Simulation summary

At the r2SCAN level, RuPd8 in I4/mmm shows an elastic constant C33 of 237.1 GPa, an elastic constant C44 of 97.62 GPa, a max. atomic spin moment m_s of 2.512 μ_B, a Voigt-Reuss-Hill Poisson ratio ν_VRH of 0.334, a speed of sound (longitudinal, polycrystalline) of 4.855 km/s and a polycrystalline transverse sound velocity of 2.427 km/s.

At the PBEsol level, V₅Mo₂ in I4/mmm, tetragonal shows an elastic constant C33 of 332.8 GPa, an elastic constant C44 of 37.86 GPa, a Voigt-Reuss-Hill Poisson ratio ν_VRH of 0.372, a speed of sound (longitudinal, polycrystalline) of 6.213 km/s, a polycrystalline transverse sound velocity of 2.807 km/s and a Debye temperature derived from elastic moduli of 394.6 K.

According to r2SCAN, MgLuNi₂P₂ in P-3m1, trigonal has an elastic constant C33 of 118.3 GPa, an elastic constant C44 of 33.58 GPa, a Voigt-Reuss-Hill Poisson ratio ν_VRH of 0.311, a speed of sound (longitudinal, polycrystalline) of 5.109 km/s, a polycrystalline transverse sound velocity of 2.674 km/s and a Debye temperature derived from elastic moduli of 359.1 K.

According to r2SCAN, NiTe (nickel(II) telluride) in I4/m, tetragonal has an elastic constant C33 of 177.0 GPa, an elastic constant C44 of 41.53 GPa, a Voigt-Reuss-Hill Poisson ratio ν_VRH of 0.352, a speed of sound (longitudinal, polycrystalline) of 3.901 km/s, a polycrystalline transverse sound velocity of 1.865 km/s and a Debye temperature derived from elastic moduli of 230.0 K.

According to PBEsol, LaLuNi₄Ga₂ in P-6m2, hexagonal has an elastic constant C33 of 122.8 GPa, an elastic constant C44 of 27.99 GPa, a Voigt-Reuss-Hill Poisson ratio ν_VRH of 0.327, a speed of sound (longitudinal, polycrystalline) of 4.168 km/s, a polycrystalline transverse sound velocity of 2.115 km/s and a Debye temperature derived from elastic moduli of 278.1 K.

According to optB88-vdW, Cr₂ZnN in P6₃/mmc, hexagonal has an elastic constant C33 of 326.3 GPa, an elastic constant C44 of 100.2 GPa, a Voigt-Reuss-Hill Poisson ratio ν_VRH of 0.283, a speed of sound (longitudinal, polycrystalline) of 6.359 km/s, a polycrystalline transverse sound velocity of 3.497 km/s and a Debye temperature derived from elastic moduli of 527.2 K.

According to r2SCAN, ScPt₅As in P4/mmm, tetragonal (on the lattice of ScPt5P) has an elastic constant C33 of 361.2 GPa, an elastic constant C44 of 95.04 GPa, a Voigt-Reuss-Hill Poisson ratio ν_VRH of 0.338, a speed of sound (longitudinal, polycrystalline) of 4.776 km/s, a polycrystalline transverse sound velocity of 2.363 km/s and a Debye temperature derived from elastic moduli of 316.4 K.

At the PBEsol level, IrCu₁₅ in P-6m2, hexagonal shows an elastic constant C33 of 301.8 GPa, an elastic constant C44 of 50.38 GPa, a Voigt-Reuss-Hill Poisson ratio ν_VRH of 0.359, a speed of sound (longitudinal, polycrystalline) of 4.951 km/s, a polycrystalline transverse sound velocity of 2.324 km/s and a Debye temperature derived from elastic moduli of 344.4 K.

At the HSE06 level, Sc₂FeAl₄Ga₂ in I4/mmm, tetragonal shows an elastic constant C33 of 189.7 GPa, an elastic constant C44 of 38.55 GPa, a Voigt-Reuss-Hill Poisson ratio ν_VRH of 0.259, a speed of sound (longitudinal, polycrystalline) of 6.295 km/s, a polycrystalline transverse sound velocity of 3.589 km/s and a Debye temperature derived from elastic moduli of 460.6 K.

According to PBEsol, Zr₄PbC₂Se in P-6m2, hexagonal (on the lattice of Zr4SnC2Se) has an elastic constant C33 of 275.3 GPa, an elastic constant C44 of 107.9 GPa, a Voigt-Reuss-Hill Poisson ratio ν_VRH of 0.239, a speed of sound (longitudinal, polycrystalline) of 5.806 km/s, a polycrystalline transverse sound velocity of 3.398 km/s and a Debye temperature derived from elastic moduli of 437.9 K.

According to PBEsol, MgMnCo₂ in R-3m, rhombohedral (remark: doubtful) has an elastic constant C33 of 294.1 GPa, an elastic constant C44 of 61.51 GPa, a maximum zone-centre phonon frequency ω_max of the modelled cell of 377.5 cm⁻¹, a max. atomic spin moment m_s of 2.790 μ_B, a Voigt-Reuss-Hill Poisson ratio ν_VRH of 0.296 and a speed of sound (longitudinal, polycrystalline) of 5.962 km/s.

According to PBEsol, Sc4PSe3 in I4/mmm has an elastic constant C33 of 189.5 GPa, an elastic constant C44 of 35.23 GPa, a Voigt-Reuss-Hill Poisson ratio ν_VRH of 0.261, a speed of sound (longitudinal, polycrystalline) of 5.806 km/s, a polycrystalline transverse sound velocity of 3.303 km/s and a Debye temperature derived from elastic moduli of 407.7 K.